Computed values

r2SCAN meta-GGA predicts that a (102)-oriented surface of Al₄SiC₄ (Pnma) has a surface energy γ of 2.04 J/m².
r2SCAN meta-GGA predicts that a (112)-oriented surface of MnNiAl₂ (I4/mmm) has a surface energy γ of 1.48 J/m².